Simulation summary

With r2SCAN+rVV10//rev-vdW-DF2, we obtain for the reaction AlH3(N(CH3)3)* → AlH3* + N(CH3)3* on Ru(0001) precovered with 13.8 Al per nm² (periodic surface cell of 1.02 square nanometres) (remark: the same calculation in rev-vdW-DF2 missed its lab check on clean surfaces' barriers; an adsorbed state may be short-lived; the surface itself rearranges; no saddle, as the path falls straight to the products; the top lies below the separated reactants or products) a peak energy of the proposed reaction pathway with respect to the adsorbed reactant of -0.38 eV. Calculations on the reaction AlHCl2* → AlHCl* + Cl* on Mo(110) with optB88-vdW//rev-vdW-DF2 (remark: the same calculation in rev-vdW-DF2 missed its lab check; no saddle was found on the path) yield a peak energy of the proposed reaction pathway with respect to the adsorbed reactant of 0.00 eV and an E$_{max}$(proposed path) − E(gas-phase reactant) of -2.54 eV.